{"formula": "TaWCo4", "sg": "F-43m", "xc": "DFT-PBEsol", "ΔH_f [eV/atom]": -0.14}
{"formula": "HfSSe", "sg": "P3̄m1, no. 164", "case": "P3̄m1 ordering, 12% unlike pairs", "xc": "DFT (r2SCAN)", "remark": "doubtful: it includes the strain energy of another functional's geometry", "ΔH_f [eV/atom]": -1.68}